DFT results

* bare (110)-oriented molybdenum surface, C atom (bonded to 2 H, N and C; one of 3 alike) of intact adsorbed NEt3, 0.89 nm⁻² coverage: r2SCAN on r2SCAN+rVV10 geometries ground-state partial charge on C from Bader analysis 0.29 e, Bader charge on core-ionised C, counting the hole's positive charge -0.79 e, adsorbate Bader electron gain in the core-hole state (overstates charge transfer) 0.45, initial-state ΔBE(C 1s) range across like atoms (max − min) 0.17 eV